## MgCdB2C2 [Pmm2]
DFT-LDA results
average DOS within approximately ±0.2 eV of the Fermi level: 0.170 states/eV per atom

## YGa3 [Pm-3m], on the lattice of YAl3
DFT (PBEsol) results
average DOS within approximately ±0.2 eV of the Fermi level: 0.399 states/eV per atom
mean magnitude of the group velocity on the Fermi surface: 7.695 10⁵ m/s

## Hf2Zr3N5 [I4/mmm]
DFT-LDA results
average DOS within approximately ±0.2 eV of the Fermi level: 0.317 states/eV per atom

## Sm2O3 [P-3m1]
DFT-LDA results
average DOS within approximately ±0.2 eV of the Fermi level: 3.107 states/eV per atom
electron spin polarization in an energy window around EF: 100 %
largest single-site spin moment (m_max): 5.071 Bohr magnetons

## Si2C3 [Imma], pressurized to 9 GPa
DFT (PBEsol) results
remark: doubtful: the k-mesh, or the interpolation on it, may be too coarse
average DOS within approximately ±0.2 eV of the Fermi level: 0.242 states/eV per atom

## FePtPd2 [Fm-3m]
DFT (PBE) results
average DOS within approximately ±0.2 eV of the Fermi level: 0.760 states/eV per atom
mean magnitude of the group velocity on the Fermi surface: 3.033 10⁵ m/s
electron spin polarization in an energy window around EF: -25.98 %
largest single-site spin moment (m_max): 3.358 Bohr magnetons

## PdMoTe4 [P-3m1]
rev-vdW-DF2 results
average DOS within approximately ±0.2 eV of the Fermi level: 0.653 states/eV per atom

## CoFe3 [P4/mmm], biaxially strained by +0.75% in the (001) plane
DFT-LDA results
average DOS within approximately ±0.2 eV of the Fermi level: 0.832 states/eV per atom
mean magnitude of the group velocity on the Fermi surface: 2.847 10⁵ m/s
electron spin polarization in an energy window around EF: 0.64 %
largest single-site spin moment (m_max): 2.442 Bohr magnetons

## AgInTe2 [R3m], -2.4% (11-20) biaxial strain, out-of-plane dimension fixed
DFT (PBE) results
average DOS within approximately ±0.2 eV of the Fermi level: 0.452 states/eV per atom
mean magnitude of the group velocity on the Fermi surface: 6.483 10⁵ m/s

## TaWC2 [P4/mmm], biaxially strained by +1.2% in the (001) plane
DFT (PBEsol) results
average DOS within approximately ±0.2 eV of the Fermi level: 0.395 states/eV per atom
mean magnitude of the group velocity on the Fermi surface: 8.498 10⁵ m/s
average in-plane stress (tensile positive): 10.13 GPa

## alpha-AuTi3 [Pm-3m]
DFT (PBEsol) results
average DOS within approximately ±0.2 eV of the Fermi level: 1.568 states/eV per atom
G_VRH: 27.25 GPa
aggregate Young's modulus Y (VRH): 77.02 GPa
elastic tensor component C11: 180.8 GPa
elastic tensor component C12: 131.3 GPa
elastic tensor component C44: 29.05 GPa

## Ag8S [Immm], Imm2 starting structure
DFT-LDA results
average DOS within approximately ±0.2 eV of the Fermi level: 0.185 states/eV per atom
total energy with respect to the Immm structure: 0.000 meV per atom

## L12 Pt3Sn [Pm-3m]
DFT (PBEsol) results
average DOS within approximately ±0.2 eV of the Fermi level: 0.301 states/eV per atom
mean magnitude of the group velocity on the Fermi surface: 2.990 10⁵ m/s

## AlPt [P2_13], same cell size and shape as MgPt
r2SCAN meta-GGA results
remark: doubtful
average DOS within approximately ±0.2 eV of the Fermi level: 0.203 states/eV per atom

## C54-TiSi2, +2% (001) biaxial strain, out-of-plane dimension fixed
r2SCAN meta-GGA results
average DOS within approximately ±0.2 eV of the Fermi level: 0.348 states/eV per atom

## mitrofanovite Pt3Te4 [R-3m]
r2SCAN+rVV10 results
average DOS within approximately ±0.2 eV of the Fermi level: 0.306 states/eV per atom

## NbWO5 [Amm2], biaxially strained by -2.4% in the (001) plane
DFT (PBE) results
average DOS within approximately ±0.2 eV of the Fermi level: 0.405 states/eV per atom
ΔE vs. the undeformed cell: 23.95 meV per atom
average in-plane stress (tensile positive): -12.33 GPa

## RuGa [Pnma]
r2SCAN meta-GGA results
average DOS within approximately ±0.2 eV of the Fermi level: 0.953 states/eV per atom

## Ta3Ti2C5 [C2/m]
AM05 results
average DOS within approximately ±0.2 eV of the Fermi level: 0.305 states/eV per atom

## Fe2As [P4/nmm], spin polarisation off
DFT (PBEsol) results
average DOS within approximately ±0.2 eV of the Fermi level: 2.057 states/eV per atom
energy difference E − E(FM start): 145.3 meV per Fe atom

## CsRb [P4/mmm], +3% (100) biaxial strain, out-of-plane dimension fixed
PW91 results
average DOS within approximately ±0.2 eV of the Fermi level: 1.000 states/eV per atom
mean magnitude of the group velocity on the Fermi surface: 4.632 10⁵ m/s
ΔE vs. the undeformed cell: 2.763 meV per atom
average in-plane stress (tensile positive): 0.156 GPa

## Nb2Ti3N5 [Immm]
DFT (PBE) results
average DOS within approximately ±0.2 eV of the Fermi level: 0.449 states/eV per atom

## Si2Mo2CN [Cmmm]
rSCAN results
average DOS within approximately ±0.2 eV of the Fermi level: 0.521 states/eV per atom

## AlAgO3 [Pm-3m]
WC results
average DOS within approximately ±0.2 eV of the Fermi level: 0.236 states/eV per atom